Simulation summary

Within RPBE on r2SCAN geometries, Y in solid solution in molybdenum (Mo) (Im-3m, No. 229) (remark: the same calculation in r2SCAN missed its lab check on differences between solutes) is found to have an equilibrium vacancy-mechanism diffusion activation energy Q, measured from its lowest-energy site of 3.74 eV.